Calculated properties

Ga₂B₄As₃Sb₃ (space group P3m1), neutral arsenic on the boron site (site 2 of 4), 36-atom cell, from the pure elements
functional: SevenNet-l3i5 (machine-learned potential)
E_form: 0.59 eV

CsRbK₂Sr₄Bi₄ (space group I4mm)
functional: PBEsol
hole effective mass (harmonic mean over directions): 0.710 m₀
E_mix (ref. RbKSr₂Bi₂ and CsKSr₂Bi₂, both P4mm): 0.102 meV/atom

YPdBi₂ (101) (space group P4/nmm), 8.2 Å film
functional: PBEsol
surface formation energy: 0.82 J/m2

Zr₂Ni₂Ag (space group P4/mbm)
functional: r2SCAN-L
DOS within ~0.4 eV of EF: 0.765 states/eV per atom

Ta₂WO₆ (001) (space group P4₂/mnm), 4.2 Å film
functional: HSE06
remark: doubtful: it includes the strain energy of another functional's geometry
surface formation energy: 2.07 J/m2

Ti₂RuSi₂ (space group P4/mbm)
functional: SG4
average volume per atom: 14.3 Å³/atom

AgCu₆ (space group I4/mmm)
functional: PBEsol
DOS within ~0.4 eV of EF: 0.290 states/eV per atom

WSi (space group P4/nmm)
functional: PBEsol
DOS within ~0.2 eV of EF: 0.235 states/eV per atom
average Fermi velocity: 4.793 10⁵ m/s

Ag₂CuSnSe₄ (space group I-42m), neutral silver on the tin site, 32-atom cell, from the pure elements
functional: PBEsol
E_form: 1.91 eV

NbFeNiGa (space group I-4m2)
functional: PET-OMat-S (machine-learned potential)
formation energy from the elements: -0.23 eV per atom

Mg₂Pd₉In (space group P4/mmm), aluminum incorporated on the indium sublattice, 1 in 4
functional: rMS-RPBEl
remark: doubtful: it includes the strain energy of another functional's geometry
substitution energy E_sub: -0.84 eV

Sc2HfGa (space group P4/mmm)
functional: HSE06
computed band gap Eg: 0.00 eV